{"formula": "PbSn3Se2S2", "sg": "Cmmm", "xc": "DFT-PBEsol", "remark": "doubtful: the cell and its end members may not have kept one structure", "enthalpy of mixing ΔH_mix from the Cmmm end members PbSn₃Se₄ and PbSn₃S₄ [meV atom⁻¹]": 17.01}
{"formula": "PbSn₃SeS₃", "sg": "Amm2, #38", "xc": "DFT-HSE06", "remark": "doubtful: it includes the strain energy of another functional's geometry", "enthalpy of mixing ΔH_mix from the Cmmm end members PbSn₃Se₄ and PbSn₃S₄ [meV atom⁻¹]": -5.536}